First-principles data

| crystal | space group | case | method | remark | result |
|---|---|---|---|---|---|
| diamond cubic silicon | Fd-3m | sulfur–tin defect pair (S_Si–Sn_Si), net magnetization 1 μB (q = +1), 0 μB (q = 0) | DD-r2SCAN | such values missed their lab check | Franck–Condon energy EFC in final charge state +1, from the ground-state geometry of initial charge state 0 0.02 eV; Huang-Rhys parameter for charge state +1, from the relaxed geometry of charge state 0 0.53; effective mode energy in charge state +1, one-dimensional +1/0 configuration coordinate 33 meV; Franck–Condon energy EFC in final charge state 0, from the ground-state geometry of initial charge state +1 0.02 eV; Huang-Rhys parameter for charge state 0, from the relaxed geometry of charge state +1 0.53; effective mode energy in charge state 0, one-dimensional +1/0 configuration coordinate 33 meV |
| α-quartz silica | - | potassium interstitial defect (K_i), net magnetization 0 μB (q = +1), 1 μB (q = 0) | HISS | one charge is never the lowest (negative U); from an extrapolated curve; such values missed their lab check | Franck–Condon energy EFC in final charge state 0, from the ground-state geometry of initial charge state +1 3.87 eV |
| monoclinic hafnium oxide | P21/c | tellurium incorporated on the oxygen sublattice (Te_O), O site, CN = 3 (Hf), d_avg = 2.08 Å, M = 1 μB (q = +3), 0 μB (q = +2), metastable at q = +3 | DD-r2SCAN | it has rearranged away from the named sites; one charge is never the lowest (negative U); such values missed their lab check | Franck–Condon energy EFC in final charge state +3, from the ground-state geometry of initial charge state +2 0.99 eV; Huang-Rhys parameter for charge state +3, from the relaxed geometry of charge state +2 25; effective mode energy in charge state +3, one-dimensional +3/+2 configuration coordinate 33 meV; Franck–Condon energy EFC in final charge state +2, from the ground-state geometry of initial charge state +3 1.04 eV; Huang-Rhys parameter for charge state +2, from the relaxed geometry of charge state +3 27; effective mode energy in charge state +2, one-dimensional +3/+2 configuration coordinate 32 meV |
| β-silicon nitride | - | rhodium interstitial defect (Rh_i), net magnetization 0 μB (q = -1), 1 μB (q = -2) | HISS | one charge is never the lowest (negative U); such values missed their lab check | Franck–Condon energy EFC in final charge state -1, from the ground-state geometry of initial charge state -2 1.07 eV; Huang-Rhys parameter for charge state -1, from the relaxed geometry of charge state -2 28; effective mode energy in charge state -1, one-dimensional -1/-2 configuration coordinate 33 meV; effective mode energy in charge state -2, one-dimensional -1/-2 configuration coordinate 36 meV; full width at half maximum of the emission band at 0 K for hole capture at charge -2 0.54 eV |
| 4H-SiC | P63mc | Au on Si's site, on the hexagonal site of Si, net spin 2 μB at charge -1 and 1 μB at charge -2 | HISS | such values missed their lab check | Franck–Condon energy EFC in final charge state -1, from the ground-state geometry of initial charge state -2 0.29 eV; Huang-Rhys parameter for charge state -1, from the relaxed geometry of charge state -2 6.8; effective mode energy in charge state -1, one-dimensional -1/-2 configuration coordinate 34 meV; Franck–Condon energy EFC in final charge state -2, from the ground-state geometry of initial charge state -1 0.29 eV; Huang-Rhys parameter for charge state -2, from the relaxed geometry of charge state -1 6.6; effective mode energy in charge state -2, one-dimensional -1/-2 configuration coordinate 35 meV |
| α-alumina | R-3c | ruthenium interstitial defect (Ru_i), overall spin moment 1 μB when the defect charge is +3, 0 μB when it is +2, metastable arrangement when it is +2 | DD-r2SCAN | such values missed their lab check | Franck–Condon energy EFC in final charge state +3, from the ground-state geometry of initial charge state +2 1.13 eV; Huang-Rhys parameter for charge state +3, from the relaxed geometry of charge state +2 13; effective mode energy in charge state +3, one-dimensional +3/+2 configuration coordinate 79 meV; Franck–Condon energy EFC in final charge state +2, from the ground-state geometry of initial charge state +3 1.15 eV; Huang-Rhys parameter for charge state +2, from the relaxed geometry of charge state +3 13; effective mode energy in charge state +2, one-dimensional +3/+2 configuration coordinate 79 meV |
| cubic yttrium oxide | - | missing oxygen atom (v_O), net magnetization 0 μB (q = +2), 1 μB (q = +1) | DD-r2SCAN | such values missed their lab check | Franck–Condon energy EFC in final charge state +2, from the ground-state geometry of initial charge state +1 1.05 eV; Huang-Rhys parameter for charge state +2, from the relaxed geometry of charge state +1 29; effective mode energy in charge state +2, one-dimensional +2/+1 configuration coordinate 31 meV; Franck–Condon energy EFC in final charge state +1, from the ground-state geometry of initial charge state +2 1.08 eV; Huang-Rhys parameter for charge state +1, from the relaxed geometry of charge state +2 29; effective mode energy in charge state +1, one-dimensional +2/+1 configuration coordinate 32 meV |
| germanium-I | - | gold at a substitutional site (Au_Ge), net magnetization 0 μB (q = -1), 1 μB (q = -2) | r2SCAN | the spin is unsure; one charge would lose its carrier to a band; such values missed their lab check | Franck–Condon energy EFC in final charge state -1, from the ground-state geometry of initial charge state -2 0.05 eV; Huang-Rhys parameter for charge state -1, from the relaxed geometry of charge state -2 5.2; effective mode energy in charge state -1, one-dimensional -1/-2 configuration coordinate 11 meV; Franck–Condon energy EFC in final charge state -2, from the ground-state geometry of initial charge state -1 0.06 eV; Huang-Rhys parameter for charge state -2, from the relaxed geometry of charge state -1 6.3; effective mode energy in charge state -2, one-dimensional -1/-2 configuration coordinate 10 meV |
| wurtzite AlN | P63mc | Ru on Al's site, net spin 2 μB at charge -1 and 3 μB at charge -2 | HISS | the spin is unsure; a lower electronic state was found; such values missed their lab check | Franck–Condon energy EFC in final charge state -1, from the ground-state geometry of initial charge state -2 1.08 eV; Huang-Rhys parameter for charge state -1, from the relaxed geometry of charge state -2 46; effective mode energy in charge state -1, one-dimensional -1/-2 configuration coordinate 20 meV; Franck–Condon energy EFC in final charge state -2, from the ground-state geometry of initial charge state -1 1.12 eV; Huang-Rhys parameter for charge state -2, from the relaxed geometry of charge state -1 47; effective mode energy in charge state -2, one-dimensional -1/-2 configuration coordinate 20 meV |
| wurtzite GaN | P63mc | B on Ga's site next to a vacancy of Ga, net spin 1 μB at charge -2 and 0 μB at charge -3 | HSE06 | such values missed their lab check | Franck–Condon energy EFC in final charge state -2, from the ground-state geometry of initial charge state -3 0.62 eV; Huang-Rhys parameter for charge state -2, from the relaxed geometry of charge state -3 13; effective mode energy in charge state -2, one-dimensional -2/-3 configuration coordinate 43 meV; Franck–Condon energy EFC in final charge state -3, from the ground-state geometry of initial charge state -2 0.74 eV; Huang-Rhys parameter for charge state -3, from the relaxed geometry of charge state -2 14; effective mode energy in charge state -3, one-dimensional -2/-3 configuration coordinate 47 meV |
| IGZO | P2/m | tungsten incorporated on the indium sublattice (W_In), with an ordered cation distribution, In sublattice site surrounded by 6 O at 2.19 Å on average, net spin moment 0 μB when the charge is +3 and 1 μB when it is +2 | r2SCAN | such values missed their lab check | Franck–Condon energy EFC in final charge state +3, from the ground-state geometry of initial charge state +2 0.94 eV; Huang-Rhys parameter for charge state +3, from the relaxed geometry of charge state +2 45; effective mode energy in charge state +3, one-dimensional +3/+2 configuration coordinate 17 meV; effective mode energy in charge state +2, one-dimensional +3/+2 configuration coordinate 16 meV |
| rock-salt magnesium oxide | - | phosphorus incorporated on the oxygen sublattice (P_O), net magnetization 0 μB (q = +5), 1 μB (q = +4) | HSE06 | it has rearranged away from the named sites; one charge is never the lowest (negative U); an unsure charge correction; such values missed their lab check | Franck–Condon energy EFC in final charge state +5, from the ground-state geometry of initial charge state +4 3.22 eV; Franck–Condon energy EFC in final charge state +4, from the ground-state geometry of initial charge state +5 2.09 eV |